| Formula | Symmetry | Theory | Formation enthalpy [eV/atom] | experiment |
|---|---|---|---|---|
| Mo₄O₁₁ | No. 7 | r2SCAN+U | -1.93 | Mo4O11 (mP60, P21/c): formation enthalpy -2834 kJ/mol (single crystal, 298.15 K, derived from peritectic phase equilibrium) |
| CrNbO₂ | No. 187 | r2SCAN | -2.06 | - |